First-principles data

Ti3CSb (Imma) | r²SCAN | mean atomic volume: 15.1 Å³ per atom
Zn2SiTe4 (I-42m) | HSE | mean atomic volume: 30.9 Å³ per atom
Ta3Ga2N (P4_132) | GGA-PBEsol | mean atomic volume: 14.0 Å³ per atom
ordered Cd0.8Zn0.2O (R3m) | HSEsol | mean atomic volume: 14.9 Å³ per atom